| crystal | space group | theory | result |
|---|---|---|---|
| monoclinic Cu2SiSe3 | Cc | r2SCAN+D4 | lowest optic-mode frequency ω_opt,min 53 cm⁻¹; highest zone-centre vibrational frequency including the LO shift 451 cm⁻¹; summed width of the hyperbolic frequency windows 68.2 cm⁻¹; lowest IR-active phonon frequency 296 cm⁻¹ |
| Dy5Mg2 | I4/mmm | r²SCAN | calculated density 6.98 g/cm3; D(E_F) 1.03 per eV per atom |